Calculated properties

Y2Sb in I4/mmm, Si_{Sb} defect, sublattice concentration 1/10 | HSE | ΔE_sub 1.03 eV
Ti4SnSiN2 in P-6m2, P substituting for N, 1 in 8 | r2SCAN+SOC | ΔE_sub 2.72 eV
barium triselenide in P21212, Br_{Se} defect (site 2 of 3), sublattice concentration 1/24 | MS-PBEl (remark: doubtful: it includes the strain energy of another functional's geometry) | ΔE_sub -0.42 eV
CsNaC2 in Pbcm, Si substituting for C (5-fold site), 1 in 16 | HSE (remark: doubtful: it includes the strain energy of another functional's geometry) | ΔE_sub 1.42 eV
cadmium silicon phosphide in I-42d, Bi_{Cd} defect, sublattice concentration 1/10 | r2SCAN+rVV10 | ΔE_sub 2.49 eV
TaIrSi in Pnma, W substituting for Ta, 1 in 8 | LDA (remark: doubtful: it includes the strain energy of another functional's geometry) | ΔE_sub 1.35 eV
Co4Pt5 in I4/mmm, Ga_{Pt} defect (next to 8 Co and 4 Pt), sublattice concentration 1/15 | GGA-PBEsol (remark: doubtful) | ΔE_sub -1.19 eV
La8PtAs3Te4 in R-3m, Se_{Te} defect (site 1 of 2), sublattice concentration 1/8 | r²SCAN | ΔE_sub -0.53 eV